First-principles data

CsBC2F8 (space group P21/m, monoclinic), (010) slab, 11.3 Å film by N12 => calculated band gap 6.12 eV
RhCa3 (space group Pnma, orthorhombic), (100) slab, 7.6 Å film by DFT-LDA => calculated band gap 0.00 eV
AlIn3SbAs3 (space group Amm2, orthorhombic) by HSE06 hybrid DFT => calculated band gap 0.43 eV
CdAuKS2 (space group P2/c, monoclinic) by vdW-DF-C09 => calculated band gap 2.01 eV
Ti3MoRh (space group Cmcm), (001) surface, 8.8 Å film by r2SCAN meta-GGA => calculated band gap 0.00 eV
KRb2OCl (space group Cmcm, orthorhombic), (110) slab, 15.8 Å film by HSE06 hybrid DFT => calculated band gap 1.77 eV
Rh2BaGe2 (space group I4/mmm, tetragonal), (101) slab, 11.8 Å film by DFT (PBEsol) => calculated band gap 0.00 eV
RhPt2Cu4Ni (space group I4/mmm) by HISS => calculated band gap 0.00 eV
In4MgSr5, (110) thin film, about 9 Å thick, with Hg for the outermost In by DFT (PBEsol) => calculated band gap 0.00 eV
TlMgCsTe2 (space group C2/m, monoclinic) by mBJ => calculated band gap 2.23 eV
B4P3As (space group P3m1, trigonal), (11-20) slab, 4.8 Å film by HSE06 hybrid DFT => calculated band gap 0.89 eV
AlTiZrSc (space group P4/nmm, tetragonal), (100) slab, 8.3 Å film by r²SCAN+SOC => calculated band gap 0.00 eV
Au4Y2Mg3 (space group P-3m1, trigonal), (10-10) slab, 8.2 Å film by r²SCAN+SOC => calculated band gap 0.00 eV
Y5SiSe5 (space group C2/m, monoclinic), (100) slab, 6.1 Å film by HSE12 => calculated band gap 0.00 eV
Zn2ZrSc (space group Fm-3m, cubic), (110) slab, 4.7 Å film by HSE06 hybrid DFT => calculated band gap 0.00 eV
Sn2PtPd2 (space group Cmc21, orthorhombic), (100) slab, 6.5 Å film by HSE06 hybrid DFT => calculated band gap 0.00 eV